DFT results

Mn5Pt4Au [P4/mmm, no. 123] was studied in PBEsol (remark: not the ground state), where its formation energy equals -0.17 eV/atom.
Within evGW0@PBEsol, MgBi2Te4 [R-3m, no. 166] is found to have a calculated band gap of 1.09 eV.
Nb3ZrSi2Sn2 [P-6m2, no. 187] was studied in PBEsol, where its volume equals 19.3 Å³/atom.
Mn5Pd [P-3m1] was studied in r2SCAN (remark: doubtful), where its formation energy equals 0.56 eV/atom.